Dy2NiAs2 (P63/mmc) by r²SCAN -> barycentre of the filled part of the As 4p band referenced to the Fermi energy -3.21 eV
Ca6Si2Bi (Immm) by r²SCAN -> Re ε_r at 633 nm wavelength 7.4, imaginary part of the dielectric function at 633 nm 12
Na2Sc2ZrS6 (C2/m) by r²SCAN+SOC -> valence-band spin splitting 0.00 meV, VB spin-splitting coefficient α 0.00 eV Å, energy separation of the spin-split conduction bands 0.00 meV, spin-splitting coefficient α_CB 0.00 eV Å
Mg4CuZn2 (R-3m) by r²SCAN -> average Bader volume per Mg atom 7.5 Å³, average Bader volume per Cu atom 25.4 Å³, average Bader volume per Zn atom 36.8 Å³
C8H4CuN4NiS4 (P42/mmc) by r²SCAN+rVV10 -> N_3d(E_F) of Cu in states/(eV·Cu atom) 0.73, N_3d(E_F) of Ni in states/(eV·Ni atom) 0.34, N_2p(E_F) of C in states/(eV·C atom) 0.019, N_2p(E_F) of N in states/(eV·N atom) 0.11, N_1s(E_F) of H in states/(eV·H atom) 0.003, N_3p(E_F) of S in states/(eV·S atom) 0.083
Sc4Ge2C (I4/mmm) by HSE -> theoretical electronic band gap 0.00 eV
La2Ni3CuSb4 (P-4m2) by r²SCAN -> ΔE_f -0.72 eV atom⁻¹
Ca2HgO2Cl2 (C2/m) by HSE -> theoretical E_g^dir 5.10 eV, theoretical band gap with SOC 4.91 eV, theoretical E_g^dir (with SOC) 5.09 eV
Ca3Ga2Si3 (Cmcm) by r²SCAN -> ε_2^inter(0.5 eV) 27, ε_2^inter(0.75 eV) 25, ε_2^inter(1 eV) 20, ε_2^inter(1.25 eV) 13, ε_2^inter(1.5 eV) 10, ε_2^inter(2 eV) 13
YPt2Ge3 (C2/m) by r²SCAN -> N_4d(E_F) of Y in states/(eV·Y atom) 0.36, N_5d(E_F) of Pt in states/(eV·Pt atom) 0.13, N_4s(E_F) of Ge in states/(eV·Ge atom) 0.039, N_4p(E_F) of Ge in states/(eV·Ge atom) 0.21
HfAgAuZn (F-43m) by r²SCAN -> DOS(E_F) 0.34 per eV per atom
NiAu2(CN)8·8H2O (P-1) by r²SCAN+rVV10 shifted to the HSE06 gap -> real part of the refractive index at 589 nm with the electric field 11° off the a axis 1.50, n(589 nm) at 18° from the b axis 1.66, n (λ = 589 nm, E at 31° to c) 1.71
Zr2Rh2In (P4/mbm) by r²SCAN -> minimum Zr–Rh interatomic distance 2.70 Å, minimum Rh–In interatomic distance 2.95 Å
Ba2HfRuO6 (Fm-3m) by r²SCAN -> ratio of bulk to shear moduli (K/G) 1.90, longitudinal wave velocity 6.15 km s⁻¹, transverse sound velocity 3.42 km s⁻¹, Debye-averaged speed of sound 3.81 km s⁻¹, Debye temperature 474 K, minimal lattice thermal conductivity (k_min) 1.3 W m-1 K-1
AmTl9Po6 (I4/m) by r²SCAN+rVV10 -> average Bader volume per Am atom 24.5 Å³, average Bader volume per Tl atom 30.1 Å³, average Bader volume per Po atom 41.2 Å³
C7H14Cl2N6OS2 (P-1) by r²SCAN+rVV10 -> principal component of the electric field gradient at the oxygen site -15.1 ×10²¹ V/m², O-site field-gradient asymmetry parameter 0.99, O quadrupolar coupling constant C_Q (absolute value) 9.35 MHz, highest-frequency O NQR line 2.48 MHz
Sr3LaTi2O8 (P1) by r²SCAN+U -> ΔE_f -3.40 eV atom⁻¹
RhGe2Te2Se2 (C2/m) by r²SCAN+rVV10 -> principal component of the electric field gradient at the rhodium site 3.92 ×10²¹ V/m², Rh-site field-gradient asymmetry parameter 0.08, principal component of the electric field gradient at the germanium site -11.0 ×10²¹ V/m², Ge-site field-gradient asymmetry parameter 0.12, Ge quadrupolar coupling constant C_Q (absolute value) 52.3 MHz, highest-frequency Ge NQR line 8.71 MHz
HfTaMnFe (F-43m) by r²SCAN -> elastic constant C11 434 GPa, elastic constant C12 106 GPa, elastic constant C44 83.7 GPa
InRuSbO6 (P42nm), 99Ru nuclear gamma resonance (NGR) spectrum by r²SCAN -> Ru IS vs. Ru metal -0.27 mm/s, Ru quadrupole coupling constant 1.39 mm/s, principal component of the electric field gradient at the ruthenium site 18.0 ×10²¹ V/m², Ru-site field-gradient asymmetry parameter 0.14
CoSbS2 (R-3m) by HSE -> theoretical band gap with SOC 0.00 eV
Cs2TlNpCl6 (Pmmn) by r²SCAN+U -> 5f-projected electron count per Np site in the occupied bands 4.2, neptunium 5f band centre (filled states only, valence band top at zero) -0.28 eV, 3p-projected electron count per Cl site in the occupied bands 5.5, chlorine 3p band centre (filled states only, valence band top at zero) -3.16 eV
YPtAu (Cmcm) by r²SCAN -> ε_2^inter(3 eV) 15, ε_2^inter(5 eV) 8.0
Y6Mg5Sb (Cmmm) by r²SCAN -> elastic constant C11 102 GPa, elastic constant C12 5.2 GPa, elastic constant C13 41.5 GPa, elastic constant C22 102 GPa, elastic constant C23 36.2 GPa, elastic constant C33 67.6 GPa